crystal & symmetry & method & result \\
\hline
mercury cadmium indium selenide (HgCdIn4Se8) & F-43m, no. 216 & r2SCAN meta-GGA & mass per unit volume 6.20 g/cm^3; decomposition energy ΔE_d (compound minus competing phases) 19 meV per atom; cohesive energy E_c 2.89 eV atom⁻¹ \\
Sb2As & P-3m1, no. 164 & r²SCAN+rVV10 & V/N 25.7 A^3/atom \\